{"compound": "the aqueous cleavage of the Y-O bond of YCl2(H2O)-OY(OH)2(H2O) (a cluster model of Y2O3) by acid hydrolysis with H3O⁺", "system": "3 further explicit waters, etchant at 1 mol/L, hydrolysis", "method": "ωB97M-V/SMD//B3LYP-D4", "remark": "this method missed its lab check; includes the metal's uptake of water; the metal may hold too few waters; forms with a further bridge, which can be much lower, were left out", "ΔG of the reactant complex vs. separated reactants (25 °C) [kJ mol⁻¹]": -163.9, "ΔG(separated reactants → TS) at 25 °C for Y–O rupture [kJ mol⁻¹]": -104.7, "Gibbs energy ΔG of the post-reactive complex relative to the reactants at infinite separation (25 °C) [kJ mol⁻¹]": -108.8}
{"compound": "the aqueous cleavage of the Si-H bond of Si(OH)F2-H by HF", "system": "3 further explicit waters, etchant at 1 mol/L, associative path", "method": "ωB97M-V/SMD//B3LYP-D4", "remark": "this method missed its lab check", "ΔG of the reactant complex vs. separated reactants (25 °C) [kJ mol⁻¹]": 21.2, "ΔG‡(TS1) vs. separated reactants (Si–F formation + H transfer, 25 °C) [kJ mol⁻¹]": 29.5, "ΔG_IM relative to the sum of the isolated reactants (adduct intermediate, T = 25 °C) [kJ mol⁻¹]": 13.6, "Gibbs free energy of TS2 (Si–H cleavage and 2 H transfers) relative to the separated reactants at 25 °C [kJ mol⁻¹]": 63.7, "Gibbs energy ΔG of the post-reactive complex relative to the reactants at infinite separation (25 °C) [kJ mol⁻¹]": -66.4}